the Hf2Zn2Ga (100) surface in #65 (thickness t = 10.5 Å) was studied in DFT (r2SCAN), where its mean nearest-neighbour (NN) spacing equals 2.665 Å, its distance between the top and bottom atomic planes of the slab equals 8.803 Å and its shortest interatomic distance equals 2.481 Å.

Within DFT (r2SCAN), the VNiGe (001) surface in #62 (thickness t = 10.5 Å) is found to have a mean nearest-neighbour (NN) spacing of 2.382 Å, a distance between the top and bottom atomic planes of the slab of 9.517 Å and a shortest interatomic distance of 2.287 Å.

Within DFT (PBEsol), the (001) surface of Ca2MnN3 in P-1 (11.5 Å film) is found to have a mean nearest-neighbour (NN) spacing of 1.933 Å, a distance between the top and bottom atomic planes of the slab of 10.51 Å and a shortest interatomic distance of 1.639 Å.

the Cu2CdSiS2Se2 (110) surface in #42 (thickness t = 5.5 Å) was studied in DFT (r2SCAN), where its mean nearest-neighbour (NN) spacing equals 2.243 Å, its distance between the top and bottom atomic planes of the slab equals 6.574 Å and its shortest interatomic distance equals 2.064 Å.

the Na4SnSe4 (001) surface in #114 (thickness t = 14.5 Å) was studied in DFT (r2SCAN), where its mean nearest-neighbour (NN) spacing equals 2.704 Å, its distance between the top and bottom atomic planes of the slab equals 13.69 Å and its shortest interatomic distance equals 2.519 Å.

the Pb3SnS4 (10-10) surface in #166 (thickness t = 3.6 Å) was studied in hybrid DFT (HSE06), where its mean nearest-neighbour (NN) spacing equals 2.608 Å, its distance between the top and bottom atomic planes of the slab equals 3.723 Å and its shortest interatomic distance equals 2.455 Å.

Within HSE06+D3, a freestanding sheet of MgSn2O3 in #59 (2-layer stack) is found to have a mean nearest-neighbour (NN) spacing of 2.041 Å, a distance between the outermost atomic planes of 7.314 Å and a mean layer spacing of 4.932 Å.

Within DFT (PBEsol), the MnFe3CoNi (110) surface in #99 (thickness t = 3.5 Å) is found to have a mean nearest-neighbour (NN) spacing of 2.388 Å, a distance between the top and bottom atomic planes of the slab of 1.993 Å and a shortest interatomic distance of 2.322 Å.

the In3Se (10-10) surface in #166 (thickness t = 4.5 Å) was studied in DFT (r2SCAN), where its mean nearest-neighbour (NN) spacing equals 2.870 Å, its distance between the top and bottom atomic planes of the slab equals 3.865 Å and its shortest interatomic distance equals 2.697 Å.

The (10-10) surface of CsMgBr3 in P63/mmc (6.5 Å film) was studied in hybrid DFT (HSE06), where its mean nearest-neighbour (NN) spacing equals 2.864 Å, its distance between the top and bottom atomic planes of the slab equals 4.147 Å and its shortest interatomic distance equals 2.644 Å.

Within DFT (r2SCAN), the (010) surface of AgCu5 in Cmmm (10.9 Å film) is found to have a mean nearest-neighbour (NN) spacing of 2.568 Å, a distance between the top and bottom atomic planes of the slab of 9.204 Å and a shortest interatomic distance of 2.513 Å.

the Sc2Pd2Sn (100) surface in #127 (thickness t = 11.2 Å) was studied in DFT (r2SCAN), where its mean nearest-neighbour (NN) spacing equals 2.749 Å, its distance between the top and bottom atomic planes of the slab equals 9.505 Å and its shortest interatomic distance equals 2.641 Å.

Within DFT (r2SCAN), the IrPt2B2 (001) surface in #12 (thickness t = 10.8 Å) is found to have a mean nearest-neighbour (NN) spacing of 2.068 Å, a distance between the top and bottom atomic planes of the slab of 9.510 Å and a shortest interatomic distance of 2.004 Å.

The (11-20) surface of Ba2Pt6GaAs in R-3m (13.4 Å film) was studied in DFT (r2SCAN), where its mean nearest-neighbour (NN) spacing equals 2.612 Å, its distance between the top and bottom atomic planes of the slab equals 12.40 Å and its shortest interatomic distance equals 2.429 Å.

the SrNbNO2 (100) surface in #108 (thickness t = 11.1 Å) was studied in hybrid DFT (HSE06), where its mean nearest-neighbour (NN) spacing equals 2.002 Å, its distance between the top and bottom atomic planes of the slab equals 10.25 Å and its shortest interatomic distance equals 1.808 Å.

Within DFT (r2SCAN), the (010) surface of Mo6Ag in Fmmm (6.6 Å film) is found to have a mean nearest-neighbour (NN) spacing of 2.644 Å, a distance between the top and bottom atomic planes of the slab of 4.603 Å and a shortest interatomic distance of 2.581 Å.

the AgCl (11-20) surface in #160 (thickness t = 6.3 Å) was studied in DFT (PBEsol), where its mean nearest-neighbour (NN) spacing equals 2.488 Å, its distance between the top and bottom atomic planes of the slab equals 4.798 Å and its shortest interatomic distance equals 2.458 Å.

the Heusler TiCu2Al (110) surface (thickness t = 8.4 Å) was studied in DFT (r2SCAN), where its mean nearest-neighbour (NN) spacing equals 2.554 Å, its distance between the top and bottom atomic planes of the slab equals 6.412 Å and its shortest interatomic distance equals 2.537 Å.

Within DFT (PBEsol), the RhCo2 (100) surface in #129 (thickness t = 3.9 Å) is found to have a mean nearest-neighbour (NN) spacing of 2.373 Å, a distance between the top and bottom atomic planes of the slab of 2.487 Å and a shortest interatomic distance of 2.269 Å.

Within DFT (r2SCAN), the V2NiCu (110) surface in #123 (thickness t = 5.3 Å) is found to have a mean nearest-neighbour (NN) spacing of 2.445 Å, a distance between the top and bottom atomic planes of the slab of 3.442 Å and a shortest interatomic distance of 2.428 Å.

The (010) surface of Ni3AsS in Pmc21 (12.9 Å film) was studied in DFT (r2SCAN), where its mean nearest-neighbour (NN) spacing equals 2.200 Å, its distance between the top and bottom atomic planes of the slab equals 11.27 Å and its shortest interatomic distance equals 2.150 Å.

the YBiO3 (0001) surface in #148 (thickness t = 14.8 Å) was studied in hybrid DFT (HSE06), where its mean nearest-neighbour (NN) spacing equals 2.213 Å, its distance between the top and bottom atomic planes of the slab equals 12.59 Å and its shortest interatomic distance equals 2.108 Å.

Within DFT (PBEsol), a (010) thin film of Hf2S3 (approximately 11 Å thick, with Te on the outermost S sites) is found to have a mean nearest-neighbour (NN) spacing of 2.521 Å, a distance between the outermost atomic planes of 9.870 Å and a substituent–host nearest-neighbor distance in the film of 2.731 Å.

Within DFT (PBEsol), the (001) surface of RhNi4Cu4 in I4/mmm (3.5 Å film) is found to have a mean nearest-neighbour (NN) spacing of 2.405 Å, a distance between the top and bottom atomic planes of the slab of 1.858 Å and a shortest interatomic distance of 2.373 Å.

Within DFT (r2SCAN), the BaAu2GaAl (100) surface in #119 (thickness t = 4.5 Å) is found to have a mean nearest-neighbour (NN) spacing of 2.713 Å, a distance between the top and bottom atomic planes of the slab of 2.655 Å and a shortest interatomic distance of 2.532 Å.

the SrOs2O6 (10-11) surface in #162 (thickness t = 13.6 Å) was studied in DFT (r2SCAN), where its mean nearest-neighbour (NN) spacing equals 1.952 Å, its distance between the top and bottom atomic planes of the slab equals 12.48 Å and its shortest interatomic distance equals 1.752 Å.

the L12 TiPd3 (311) surface (thickness t = 5.8 Å) was studied in DFT (r2SCAN), where its mean nearest-neighbour (NN) spacing equals 2.570 Å, its distance between the top and bottom atomic planes of the slab equals 4.607 Å and its shortest interatomic distance equals 2.422 Å.

Within DFT (r2SCAN), the Hf3Ir3GaGe2 (10-10) surface in #189 (thickness t = 22.5 Å) is found to have a mean nearest-neighbour (NN) spacing of 2.597 Å, a distance between the top and bottom atomic planes of the slab of 21.43 Å and a shortest interatomic distance of 2.466 Å.

the HfGe (001) surface in #225 (thickness t = 16.1 Å) was studied in DFT (r2SCAN), where its mean nearest-neighbour (NN) spacing equals 2.670 Å, its distance between the top and bottom atomic planes of the slab equals 13.89 Å and its shortest interatomic distance equals 2.613 Å.

Within DFT (PBEsol), the (11-20) surface of La6Co2Ni in P-31m (10.3 Å film) is found to have a mean nearest-neighbour (NN) spacing of 2.625 Å, a distance between the top and bottom atomic planes of the slab of 8.747 Å and a shortest interatomic distance of 2.450 Å.

Within DFT (r2SCAN), the Y2Fe3Al (10-10) surface in #194 (thickness t = 8.9 Å) is found to have a mean nearest-neighbour (NN) spacing of 2.665 Å, a distance between the top and bottom atomic planes of the slab of 7.850 Å and a shortest interatomic distance of 2.382 Å.

Within DFT (PBEsol), the Cs2LaAgI6 (10-10) surface in #164 (thickness t = 14.5 Å) is found to have a mean nearest-neighbour (NN) spacing of 3.209 Å, a distance between the top and bottom atomic planes of the slab of 12.27 Å and a shortest interatomic distance of 2.915 Å.